| Crystal | Case | Method | Remark | Encounter complex energy relative to the infinitely separated molecule and glass [eV] |
|---|---|---|---|---|
| Si30B8O72 glass (a borosilicate with cation ratio B:Si = 4:15) | reaction Si-O + HCl → Si-Cl + H-O of one molecule with one Si-O bond, representative scissile bond of 1.62 Å, attacked Si center 4-fold coordinated by O, departing O 2-fold by Si with a bond angle of 151° | r²SCAN+rVV10 | not checked against measurements; the glass is a bond-switching model | -0.45 |
| hydrogenated amorphous silicon carbide (SiC:H) with 42% H (modelled as Si40C44H60) | reaction Si-CH3 + H2S → Si-SH + CH4 of one molecule with one Si-CH3 bond, at one 1.89 Å bond picked for a low product, with the attacked Si bonded to 4 C, and the leaving C to 3 H and 1 Si at angles of 104°, 109° and 122° to the bond | r²SCAN+rVV10 | not checked against measurements; the glass is a bond-switching model | -0.05 |
| amorphous phase of Hf2Si2O5N2 | reaction Si-O + HBr → Si-Br + H-O of one molecule with one Si-O bond, at one 1.6 Å bond picked for a low transition state and for a low product, with the attacked Si bonded to 3 O and 1 N, and the leaving O to 1 Si and 1 Hf at an angle of 137° to the bond | r²SCAN+rVV10 | not checked against measurements; a learned potential made the glass; other bonds change too; the search is unsure in glasses with a metal | 0.41 |
| amorphous phase of Si4O5N2 | reaction Si-O + HBr → Si-Br + H-O of one molecule with one Si-O bond, at a typical Si–O–Si linkage of 117°, breaking bond 1.64 Å, target Si bonded to 3 O and 1 N, leaving O to 2 Si | rev-vdW-DF2 on r²SCAN+rVV10 geometries | not checked against measurements; a learned potential made the glass | 1.43 |
| densified a-SiO2 | reaction Si-O + NH3 → Si-NH2 + H-O of one molecule with one Si-O bond, representative scissile bond of 1.61 Å, attacked Si center 4-fold coordinated by O, departing O 2-fold by Si with a bond angle of 148° | rev-vdW-DF2 on r²SCAN+rVV10 geometries | not checked against measurements; the glass is a bond-switching model | -0.07 |
| amorphous phase of Al3O3N | reaction Al-N + H2 → Al-H + H-N of one molecule with one Al-N bond, one representative site: d(Al–N) = 1.85 Å, attacked Al neighbors 2 O + 2 N, leaving N neighbors 4 Al, ∠Al–N–Al = 85°, 107°, 125° from this bond | PBE0-D3(BJ) on r²SCAN+rVV10 geometries | not checked against measurements; a learned potential made the glass; the search is unsure in glasses with a metal | 1.37 |
| amorphous phase of Nb2O5 | reaction Nb-O + NH3 → Nb-NH2 + H-O of one molecule with one Nb-O bond, representative scissile bond of 2 Å, attacked Nb center 6-fold coordinated by O, departing O 2-fold by Nb with a bond angle of 148° | PBE0-D3(BJ) on r²SCAN+rVV10 geometries | not checked against measurements; a learned potential made the glass; other bonds change too; the search is unsure in glasses with a metal | -0.95 |
| amorphous phase of Al2SiO5 | reaction Si-O + H2 → Si-H + H-O of one molecule with one Si-O bond, at a 1.64 Å scissile bond chosen as representative, where the attacked silicon has 4 O ligands and the leaving oxygen binds 1 Si and 2 Al at 128° and 132° to the bond | rev-vdW-DF2 on r²SCAN+rVV10 geometries | not checked against measurements; a learned potential made the glass; the search is unsure in glasses with a metal | 0.11 |